DFT results

tetragonal strontium ruthenium oxide (SrRuO4) [I41/amd] was studied in r²SCAN and HSE06, where its strongest infrared line equals 775 cm-1, its strongest infrared line's intensity equals 1477 km/mol, its total infrared intensity equals 3186 km/mol and its highest polar longitudinal frequency equals 874 cm-1. Within r²SCAN+rVV10 and r²SCAN, tetragonal Sr2Ca2Sb2S [I4/mmm] is found to have a strongest infrared line of 419 cm-1, a strongest infrared line's intensity of 738 km/mol, a total infrared intensity of 2496 km/mol and a highest polar longitudinal frequency of 432 cm-1. Within DFT-r2SCAN, tetragonal barium strontium molybdenum oxide (Ba2SrMoO6) [I4/m] is found to have a strongest infrared line of 530 cm-1, a strongest infrared line's intensity of 3547 km/mol, a total infrared intensity of 11571 km/mol and a highest polar longitudinal frequency of 702 cm-1. Within r²SCAN and HSE06, tetragonal BaMnPF [P4/nmm] is found to have a strongest infrared line of 273 cm-1, a strongest infrared line's intensity of 558 km/mol, a total infrared intensity of 1335 km/mol and a highest polar longitudinal frequency of 365 cm-1. orthorhombic strontium zinc oxide (SrZnO2) [Pnma] was studied in DFT-r2SCAN, where its strongest infrared line equals 319 cm-1, its strongest infrared line's intensity equals 504 km/mol, its total infrared intensity equals 2243 km/mol and its highest polar longitudinal frequency equals 654 cm-1. Within r²SCAN+U+rVV10 and HSE06, Co(O2)F2 [P2/c] is found to have a strongest infrared line of 358 cm-1, a strongest infrared line's intensity of 241 km/mol, a total infrared intensity of 587 km/mol and a highest polar longitudinal frequency of 1586 cm-1. Bi4MnSe7 [C2/m] was studied in r²SCAN+rVV10 and PBEsol+U, where its strongest infrared line equals 61 cm-1, its strongest infrared line's intensity equals 2224 km/mol, its total infrared intensity equals 6345 km/mol and its highest polar longitudinal frequency equals 229 cm-1. Within r²SCAN+rVV10 and r²SCAN, Janus SnSeS [P3m1] is found to have a strongest infrared line of 193 cm-1, a strongest infrared line's intensity of 707 km/mol, a total infrared intensity of 1006 km/mol and a highest polar longitudinal frequency of 329 cm-1. MgV4O8 [C2] was studied in r²SCAN+U and HSE06, where its strongest infrared line equals 440 cm-1, its strongest infrared line's intensity equals 2334 km/mol, its total infrared intensity equals 11477 km/mol and its highest polar longitudinal frequency equals 756 cm-1. Within r²SCAN+rVV10 and r²SCAN, orthorhombic BaLaAuSe2S [Cmcm] is found to have a strongest infrared line of 130 cm-1, a strongest infrared line's intensity of 337 km/mol, a total infrared intensity of 1628 km/mol and a highest polar longitudinal frequency of 261 cm-1. Within r²SCAN+U and HSE06, tetragonal Cr2TeO6 [P42/mnm] is found to have a strongest infrared line of 528 cm-1, a strongest infrared line's intensity of 2527 km/mol, a total infrared intensity of 7378 km/mol and a highest polar longitudinal frequency of 811 cm-1. Within r²SCAN+U and HSE06, Ba2FeF6 [Cmce] is found to have a strongest infrared line of 277 cm-1, a strongest infrared line's intensity of 292 km/mol, a total infrared intensity of 2011 km/mol and a highest polar longitudinal frequency of 528 cm-1. pyrochlore Tm2Ru2O7 was studied in PBEsol+U, where its strongest infrared line equals 591 cm-1, its strongest infrared line's intensity equals 5057 km/mol, its total infrared intensity equals 11045 km/mol and its highest polar longitudinal frequency equals 703 cm-1. Within DFT-r2SCAN, Ca2VO4Cl [Pbcm] is found to have a strongest infrared line of 825 cm-1, a strongest infrared line's intensity of 1071 km/mol, a total infrared intensity of 4826 km/mol and a highest polar longitudinal frequency of 938 cm-1. NiF3 [R-3] was studied in PBEsol+U, where its strongest infrared line equals 605 cm-1, its strongest infrared line's intensity equals 454 km/mol, its total infrared intensity equals 925 km/mol and its highest polar longitudinal frequency equals 655 cm-1. Within r²SCAN+U and HSE06, Cs2MnF6 [Fm-3m] is found to have a strongest infrared line of 614 cm-1, a strongest infrared line's intensity of 1284 km/mol, a total infrared intensity of 1590 km/mol and a highest polar longitudinal frequency of 660 cm-1.